Computed values

Crystal	Case	Theory	Remark	Result
Mg-doped polar orthorhombic ZrO2 (Pca2₁) with Mg on 3.12% of cation sites and charge-compensating vacancies on 1.56% of O sites	Zr31MgO63 SQS supercell, one configuration, matched to the polar phase's (111) plane at -2% biaxial strain, own lowest-energy orientation	r2SCAN+rVV10	not checked against measurements	energy above the polar Pca2_1 film 0.0 meV per formula unit
single-layer MoSe2 on CaC sites between a lower WSe2 layer on AbA sites and an upper WSe2 layer on AcA sites	stacking listed bottom to top, anions in uppercase, layers strained to a common in-plane lattice constant	rev-vdW-DF2	not checked against measurements	interlayer distance between the facing atomic planes of layers 1 and 2 from the bottom 3.172 Å; interlayer distance between the facing atomic planes of layers 2 and 3 from the bottom 3.168 Å